First-principles data

We ran r²SCAN+rVV10 on a Sn atom (in C4H12N2Sn; bonded to 2 N, and to 4 W of the surface) of reacted Sn(NMe2)4 (split into C4H12N2Sn (on W) and 2 × C2H6N (on W)) on clean W(110) (coverage = 0.88/nm2) (remark: other products may be lower) and found that its shortest bond length Sn-N is 2.08 Å, its longest bond length Sn-N is 2.18 Å, its shortest bond length Sn-W (to the surface) is 2.67 Å, its longest bond length Sn-W (to the surface) is 3.13 Å and its height above the adsorbate-free surface's top heavy atom is 2.3 Å. When a Sn atom (in C6H18N3Sn; bonded to 3 N, and to 3 O of the surface) of the adsorbed product of the step O-H* + Sn(NMe2)4 → O-Sn(NMe2)3* + HNMe2 on hydroxylated monoclinic HfO₂ (001) facet with 7.6 μ-OH groups per nm² (coverage = 0.95/nm2) is calculated with r²SCAN+rVV10 (remark: the product may have lower forms), the shortest bond length Sn-N is 2.07 Å, the longest bond length Sn-N is 2.14 Å, the shortest bond length Sn-O (to the surface) is 2.12 Å, the longest bond length Sn-O (to the surface) is 2.28 Å and the height above the adsorbate-free surface's top heavy atom is 1.2 Å. We ran r²SCAN+rVV10 on a Sn atom (in C4H12N2Sn, which has no bond to the surface; bonded to 2 N) of reacted Sn(NMe2)4 (split into C7H21N3Sn (with CH3 from the slab, with no bond to the surface) and C2H6N (on Si)) on α-cristobalite SiO2(101) with 4.9 Si-CH3 per nm² (coverage 0.61 per nm²) (remark: other products may be lower) and found that its shortest bond length Sn-N is 2.07 Å, its longest bond length Sn-N is 2.09 Å and its height above the adsorbate-free surface's top heavy atom is 2.4 Å. We ran r²SCAN+rVV10 on a Sn atom (in C6H18N3Sn; bonded to 3 N, and to 2 O of the surface) of the adsorbed product of the step O-H* + Sn(NMe2)4 → O-Sn(NMe2)3* + HNMe2 on hydroxylated wurtzite ZnO(0001) with a bridging OH density of 5.6 × 10¹⁴ cm⁻² (coverage = 0.92/nm2) (remark: the slab has an unscreened polarization field; the product may have lower forms) and found that its shortest bond length Sn-N is 2.03 Å, its longest bond length Sn-N is 2.25 Å, its shortest bond length Sn-O (to the surface) is 1.95 Å, its longest bond length Sn-O (to the surface) is 2.05 Å and its height above the adsorbate-free surface's top heavy atom is 1.3 Å. When a Sn atom (in C6H18N3Sn; bonded to 3 N, and to Rh of the surface) of reacted Sn(NMe2)4 (split into C6H18N3Sn (on Rh) and C2H6N (on Rh)) on clean Rh(111) (coverage = 1.01/nm2) is calculated with r²SCAN+rVV10 (remark: other products may be lower), the shortest bond length Sn-N is 2.07 Å, the longest bond length Sn-N is 2.18 Å, the bond length Sn-Rh (to the surface) is 2.50 Å and the height above the adsorbate-free surface's top heavy atom is 2.3 Å. When a Sn atom (bonded to 4 N, and to Ni of the surface) of intact adsorbed Sn(NMe2)4 on clean NiAl(110) (coverage = 1.08/nm2) is calculated with r²SCAN+rVV10 (remark: partly dissociated, with a bond stretched by over 18%), the shortest bond length Sn-N is 2.06 Å, the longest bond length Sn-N is 2.45 Å, the bond length Sn-Ni (to the surface) is 2.48 Å and the height above the adsorbate-free surface's top heavy atom is 2.3 Å. When a Sn atom (in C8H25N4Sn; bonded to 4 N, and to O of the surface) of reacted Sn(NMe2)4 (turned into C8H25N4Sn (with H from the slab, on Ga and O)) on am-InGaZnO₄ with a surface OH concentration of 6.9 per nm² (coverage = 0.86/nm2) is calculated with r²SCAN+rVV10 (remark: one small patch, and a learned potential made the glass; the surface is metastable, as it has a lower form; other products may be lower), the shortest bond length Sn-N is 2.03 Å, the longest bond length Sn-N is 2.22 Å, the bond length Sn-O (to the surface) is 2.10 Å and the height above the adsorbate-free surface's top heavy atom is 1.2 Å. When a Sn atom (in C6H18N3Sn; bonded to 3 N, and to Si of the surface) of reacted Sn(NMe2)4 (split into C6H18N3Sn (on Si) and C2H6N (on Si)) on H–Si(100)(2×1) with one Si–H bond per dimer atom (coverage = 0.85/nm2) is calculated with r²SCAN+rVV10 (remark: other products may be lower), the shortest bond length Sn-N is 2.03 Å, the longest bond length Sn-N is 2.07 Å, the bond length Sn-Si (to the surface) is 2.62 Å and the height above the adsorbate-free surface's top heavy atom is 2.7 Å.